WC run on TaNiGe (P6̄m2) finished: calculated E_gap = 0.00 eV